Cs₄PuS₄ in I-42m, tetragonal | r2SCAN+rVV10 | net spin moment: 0.00 μB per atom